Calculated properties

At the PBEsol level, CuAgBi (P63mc) shows a volume per atom of 20.5 Å^3/atom.